| Crystal | Space group | Theory | Bulk modulus K [GPa] |
|---|---|---|---|
| Rh4AgP12 | Im-3 | r2SCAN+rVV10 | 167 |
| Bi₂Y₆O₆Te | I4/mmm | r2SCAN | 79 |